r²SCAN predicts that Ru at the Σ3 (111)[1-10] symmetric tilt grain boundary (coherent twin) in fcc Ir (substituting for Ir, 5.21 solute atoms per nm²) (remark: the solute's site lies off the boundary plane) has a shortest Ru-Ir distance of 2.70 Å, a Bader charge of the Ru solute of 0.35 e and an expansion normal to the boundary, relative to the clean one of -0.03 Å.